Computed values

At the DFT (LDA) level, Cs$_2$KRhCl$_6$ in Fm$\bar{3}$m, no. 225 shows a hole effective mass (harmonic mean over directions) of 3.729 m0.
According to DFT (r2SCAN), Zn$_4$SiGeSe$_8$ in I$\bar{4}$, no. 82 has a hole effective mass (harmonic mean over directions) of 1.277 m0 and a mixing energy relative to Zn$_2$SiSe$_4$ and Zn$_2$GeSe$_4$ in the I$\bar{4}$2d structure of 0.976 meV/atom.
According to hybrid DFT (HSE06), Ir$_4$Sb$_4$TeS$_3$ in R3, no. 146 has a hole effective mass (harmonic mean over directions) of 0.392 m0 and a mixing energy relative to IrSbTe and IrSbS in the P213 structure of 55.67 meV/atom.
According to DFT (LDA), an isolated sheet of Mo$_3$S$_3$SeTe$_2$ in Cm, no. 8 (2L) has a hole effective mass (harmonic mean over directions) of 2.685 m0.
At the OFR2 level, Al$_3$InAsSb$_3$ in Cm, no. 8 shows a hole effective mass (harmonic mean over directions) of 0.177 m0 and a mixing energy relative to In$_4$AsSb$_3$ and Al$_4$AsSb$_3$ in the I$\bar{4}$2m structure of 2.411 meV/atom.
At the DFT (LDA) level, an isolated sheet of TiSnPtS$_6$ in R3, no. 146 (4L) shows a hole effective mass (harmonic mean over directions) of 2.503 m0.
According to rSCAN, Al$_2$PSb in Fdd2, no. 43 has a hole effective mass (harmonic mean over directions) of 0.332 m0.
At the r²SCAN+rVV10 level, Rb$_2$PdCl$_3$I in Amm2, no. 38 (remark: doubtful) shows a hole effective mass (harmonic mean over directions) of 1.804 m0.
According to MGGAC, ScAgZrS$_4$ in Imma, no. 74 has a hole effective mass (harmonic mean over directions) of 0.475 m0.
According to r²SCAN+D3(BJ), ScSbSe$_2$Te in Cm, no. 8 has a hole effective mass (harmonic mean over directions) of 0.295 m0.
According to DFT (LDA), Cr2Ag2SbS6 in C2/m (remark: doubtful: the gap is so narrow that the bands may be inverted) has a hole effective mass (harmonic mean over directions) of 0.745 m0.
According to r²SCAN+rVV10, Ga$_6$P$_5$Sb in Cm, no. 8 has a hole effective mass (harmonic mean over directions) of 0.210 m0.
At the DFT (LDA) level, Li$_2$MgZnN$_2$ in R3m, no. 160 shows a hole effective mass (harmonic mean over directions) of 0.483 m0.
At the DFT (r2SCAN) level, CsRbLa2O4 in P-6m2 shows a hole effective mass (harmonic mean over directions) of 1.642 m0.
According to vdW-DF2, RbPtO$_6$I in P312, no. 149 (remark: doubtful) has a hole effective mass (harmonic mean over directions) of 5.958 m0.
According to DFT-PBEsol, Ca$_4$BiAsO in Cmcm, no. 63 has a hole effective mass (harmonic mean over directions) of 0.220 m0 and a mixing energy relative to Ca$_4$Bi$_2$O and Ca$_4$As$_2$O in the I4/mmm structure of 17.58 meV/atom.